Q: What does r2SCAN give for Fe₃KCl₈ (space group C2/m)?
A: The Curie temperature is 118 K, the mean field temperature is 233 K, the Curie Weiss temperature is -198 K and the magnon bandwidth is 42 meV.

Q: What does r2SCAN give for SnMn₇N₂ (space group P4/mmm)?
A: The colour CIELAB (L*) is 73, the colour CIELAB (a*) is 2, the colour CIELAB (b*) is 3 and the colour CIELAB (C*) is 4.